First-principles data

Compound & Case & Method & Remark & Result \\
\hline
amorphous SiO2 surface bearing 1.4 free OH groups per square nanometer & etch step (*O)3Si(OH) + HCl(g) → (*O)3SiCl + H2O(g) (HCl replacing OH), at the Si that starts bonded to O at 1.62, O at 1.64, O at 1.64 and O at 1.66 Å, whose 1.62 Å bond breaks, 1.45 nm² cell & HSE06-D3(BJ)//r2SCAN+rVV10 with a CCSD(T) cluster correction & r2SCAN+rVV10 missed its lab check on barriers; one patch of a glass that a learned potential made; one site of one small amorphous model; other bonds change too; the surface is metastable, as it has a lower form & energy barrier from the adsorbed reactants to the transition state 1.40 eV; saddle-point energy relative to the separated-reactant asymptote 1.02 eV; reverse barrier from the adsorbed products 1.19 eV \\
Si(100)-(2×1) surface with one OH and one H per dimer and all OH groups aligned on one side of the row & reaction Si-H* + aniline → Si-NHPh* + H2, 1.18 nm² cell & optB88-vdW//r2SCAN+rVV10 & r2SCAN+rVV10 missed its lab check on barriers & E_a from the adsorbed state 1.81 eV; ΔE‡ relative to the separated reactants 0.94 eV \\
hydroxylated ZrO2 (monoclinic) (001), 7.5 bridging OH/nm^2 & reaction O-H* + Zr(NEtMe)4 → O-Zr(NEtMe)3* + HNEtMe (first ligand exchange), 1.07 nm² cell & r2SCAN+rVV10 & this method missed its lab check on barriers; crowded by its periodic images & activation barrier from the adsorbed state 0.04 eV; ΔE_TS with reactants at infinite separation as reference -2.30 eV; reverse barrier from the adsorbed products 0.28 eV \\
clean Si(001)-(2×1) with a single substitutional As in the top layer, at the nearest equivalent site not directly bonded to the reaction site & reaction BH3(g) → BH2* + H* (dissociative adsorption) at the two atoms of one dimer (bare Si and bare Si), 2.36 nm² cell & r2SCAN+rVV10 & this method missed its lab check on barriers & activation barrier from the adsorbed state 0.07 eV; ΔE_TS with reactants at infinite separation as reference -2.16 eV; reverse barrier 0.04 eV \\
Cl-covered Si(001)-2×1, with one Ge atom just under the site & reaction H(g) + Cl* → HCl(g) (abstraction by a radical) at a surface Si atom, 2.36 nm² cell & HSE06-D3(BJ)//r2SCAN+rVV10 with a ωB97M-V cluster correction & r2SCAN+rVV10 missed its lab check on barriers & activation barrier from the adsorbed state 0.52 eV; ΔE_TS with reactants at infinite separation as reference 0.54 eV; reverse barrier from the adsorbed products 1.02 eV; overall activation energy, largest rise from any state to a later one, with desorption included 0.54 eV \\
β-Si3N4(0001) with 6.0 NH2 and 6.0 NH per nm² & etch step (*N)2(*NH)SiF + HCl(g) + NH3(g) → (*N)2SiClF···*NH2 + NH3(g) (HCl adding across the Si-N back bond (to *NH), with NH3 as the proton's relay), 1.50 nm² cell & HSE06-D3(BJ)//r2SCAN+rVV10 with a CCSD(T) cluster correction & r2SCAN+rVV10 missed its lab check on barriers; a higher saddle may lie on the way; the saddle covers only a later part of the step & E_act (measured from the beginning of the reaction pathway) 2.63 eV; saddle-point energy relative to the separated-reactant asymptote 1.53 eV \\
a-Al2O3 surface, F surface density 7.2 nm⁻² & ligand transfer F* + SiCl4 → Cl* + SiFCl3, which hands Cl to a top Al atom (originally bonded to 2 O and 2 F), 1.11 nm² cell & r2SCAN+rVV10 & this method missed its lab check on barriers; one patch of a glass that a learned potential made; the surface is metastable, as it has a lower form & intrinsic activation energy (relative to the adsorbed reactant) 0.65 eV; saddle-point energy relative to the separated reactants 0.12 eV; reverse barrier from the adsorbed products 0.78 eV; overall energy barrier, desorption included (largest energy rise from any state to any later state) 0.65 eV \\
TiN (100), bare & reaction RuCp2 → C10H9Ru* + H* (by C-H scission, on the surface's metal atoms; RuCp2 = bis(cyclopentadienyl)ruthenium) at a full inhibitor layer of butanal (bound by butanal → C4H7O* + ½ H2; 5.6 per nm²), 1.78 nm² cell & rev-vdW-DF2//r2SCAN+rVV10 & not checked against measurements; from a constrained structure, not a true saddle; its electronic state is in doubt & E_a from the adsorbed state 5.78 eV \\
4H-SiC(0001), with one H on each top Si atom & etch step (*C)3SiH + HF(g) → (*C)2SiHF + *CH (HF breaking the Si-C back bond), 0.98 nm² cell & HSE06-D3(BJ)//r2SCAN+rVV10 & r2SCAN+rVV10 missed its lab check on barriers; on the hexagonally stacked one of this polytype's two terraces & energy barrier from the adsorbed reactants to the transition state 2.34 eV; saddle-point energy relative to the separated-reactant asymptote 2.23 eV; reverse barrier 1.62 eV \\
H/Ge(111) at a coverage of one H on every top-layer Ge atom & etch step (*Ge)3GeH + HF(g) → (*Ge)3GeF + H2(g) (HF replacing H), 1.25 nm² cell & rev-vdW-DF2//r2SCAN+rVV10 & r2SCAN+rVV10 missed its lab check on barriers & energy barrier from the adsorbed reactants to the transition state 1.25 eV; saddle-point energy relative to the separated-reactant asymptote 1.10 eV; reverse barrier from the adsorbed products 1.57 eV \\
AlN(0001), with NH2 on three in four of the top Al atoms and NH3 on the rest & reaction N-H* + Ru(C6H6)(chd) → N-Ru(chd)(C6H6·H)* (Ru(C6H6)(chd) = (benzene)(1,3-cyclohexadiene)ruthenium), 1.00 nm² cell & rev-vdW-DF2//r2SCAN+rVV10 & r2SCAN+rVV10 missed its lab check on barriers; a higher saddle may lie on the way; a lower path may exist; the polar slab has an unscreened field & E_a from the adsorbed state 3.42 eV; ΔE‡ relative to the separated reactants 2.89 eV \\
amorphous HfO2 with 6.7 OH/nm² & reaction HfCp2Cl2 → Hf(C5H5)2Cl* + Cl* (HfCp2Cl2 = dichlorobis(cyclopentadienyl)hafnium), 1.19 nm² cell & r2SCAN+rVV10 & this method missed its lab check on barriers; a lower path may exist; one patch of a glass that a learned potential made & E_a from the adsorbed state 0.56 eV; ΔE‡ relative to the separated reactants -0.78 eV \\
amorphous InGaZnO4 with 6.9 OH/nm² & reaction O-Ti(OiPr)3* + H2O → O-Ti(OH)(OiPr)2* + iPrOH (co-reactant's ligand exchange; following O-H* + Ti(OiPr)4 → O-Ti(OiPr)3* + iPrOH; the grafted Ti is bonded to one O and one OH of the surface), 1.16 nm² cell & rev-vdW-DF2//r2SCAN+rVV10 & r2SCAN+rVV10 missed its lab check on barriers; one patch of a glass that a learned potential made & activation barrier from the adsorbed state 0.93 eV; ΔE_TS with reactants at infinite separation as reference -0.04 eV; reverse barrier from the adsorbed products 0.42 eV; overall activation energy, largest rise from any state to a later one, with desorption included 1.04 eV \\
otherwise clean GaN(10-10) surface & reaction Ga(CH3)2* → GaCH3* + CH3* (decomposition of an adsorbed fragment; the group's CH3 moves to a surface Ga atom that is three or more bonds from its site, and its Ga atom bonds to a surface N atom that is two bonds from its site) at two bonded surface atoms (Ga-H and N-Ga(CH3)2), 1.32 nm² cell & rev-vdW-DF2//r2SCAN+rVV10 & r2SCAN+rVV10 missed its lab check on barriers & activation energy E_a 0.27 eV; reverse barrier 0.47 eV \\
amorphous TiO2 with 4.1 OH/nm² & reaction O-H* + MoCp2H2 → O-MoH(C5H5)2* + H2 (MoCp2H2 = bis(cyclopentadienyl)dihydridomolybdenum), 1.46 nm² cell & optB88-vdW//r2SCAN+rVV10 & r2SCAN+rVV10 missed its lab check on barriers; one patch of a glass that a learned potential made & E_a from the adsorbed state 1.26 eV; ΔE‡ relative to the separated reactants -0.25 eV \\
clean molybdenum (110) surface & reaction TaCl5 → TaCl4* + Cl* (dissociative adsorption), 1.12 nm² cell & r2SCAN+rVV10 & this method missed its lab check on barriers; no saddle was found & ΔE‡ (from the start of the path) 0.00 eV \\